Calculated properties

[HSE] BeCdSi2P4 (I-4, tetragonal) (remark: doubtful): electron effective mass = 0.33 electron masses
[vdW-DF3-opt2] Li2HfWO6 (R-3, rhombohedral): electron effective mass = 0.69 electron masses
[r²SCAN] AlPS2Te2 (P1, triclinic): electron effective mass = 0.75 electron masses
[r2SCAN+rVV10] GaScInN3 (Imm2, orthorhombic): electron effective mass = 0.17 electron masses
[vdW-DF-cx] Ba4SbTe2Cl (I4/mmm, tetragonal) (remark: doubtful): electron effective mass = 0.32 electron masses
[GGA-PBEsol] CsPd2H (Fd-3m, cubic): electron effective mass = 0.48 electron masses
[r²SCAN] Ag3SbS2Se2 (C2, monoclinic) (remark: doubtful: the gap is so narrow that the bands may be inverted): electron effective mass = 0.07 electron masses
[r2SCAN+D4] Be3Mg2CdSe6 (C2, monoclinic): electron effective mass = 0.22 electron masses